Computed values

acetone adsorbed on Ru(0001), with a quarter layer of O in hcp hollows (2×2), coverage 0.99 per nm², intact / rev-vdW-DF2 / shortest bond from adsorbate O to surface Ru 2.11 Å